DFT results

crystal, space group, case, method, ionization potential [eV]
Ca2SF2(11-20) surface, P-3m1, 9.7 Å thin film, r2SCAN+D3(BJ), 4.8